{"compound": "gas-phase dissociative electron attachment e⁻ + BMe(OH2) → B(OH2) + CH3⁻", "method": "ωB97M-V//ωB97X-D3(BJ)", "remark": "not checked against measurements", "thermodynamic energy threshold E_thr at 0 K [eV]": 3.95}
{"compound": "amorphous multicomponent oxide with In, Ga and Zn cations in a mole ratio of 5:1:3", "system": "O atom (bonded to 1 In, 1 Ga and 2 Zn; to 1 Ga and 2 Zn without the defect; 2.88 Å from the defect) at an O vacancy holding two H (charge 0; as two H on metals; the missing O was bonded to 2 In and 1 Zn; nearest metals In at 2.1 Å, In at 2.1 Å, Zn at 2.2 Å, In at 3.2 Å and Zn at 3.2 Å)", "method": "DFT (r2SCAN)", "remark": "not checked against measurements; a learned potential made the glass; with the core hole its sign may differ", "initial-state O 1s binding energy relative to the average for oxygen in the defect-free film [eV]": 0.58, "O 1s binding energy shift without final-state effects, relative to the same atom in the absence of the defect [eV]": 0.15}
{"compound": "amorphous ternary oxide containing indium and gallium in a mole ratio of 1 to 2", "system": "Ga atom (bonded to 4 O; 3.00 Å from the defect) at interstitial H (charge -1; as a hydroxyl; nearest metals In at 2.6 Å, In at 2.8 Å, Ga at 2.9 Å, Ga at 3.0 Å and Ga at 3.4 Å)", "method": "LAK on r²SCAN geometries", "remark": "such values missed their lab check; a learned potential made the glass; metals trap two of the electrons, and in HSE06 such forms are almost never as stable as charge +1", "⁷¹Ga C_Q [MHz]": 20.8}
{"compound": "the aqueous cleavage of the Si-C bond of SiF3-CH2SiH3 (a cluster model of SiC or SiCO) by acid hydrolysis with H3O⁺", "system": "3 further explicit waters, etchant at 1 mol/L, associative path", "method": "LC-ωPBE-D3(BJ)/SMD//B3LYP-D4", "remark": "this method missed its lab check; the change with temperature is unreliable; probably too high, as the hydronium must stay beside the bond", "log10 of the reaction rate per bond in 1/s from the Eyring equation at 80 °C with 1 M etchant": -15.7, "log10 of the reaction rate per bond in 1/s from the Eyring equation at 160 °C with 1 M etchant": -12.4}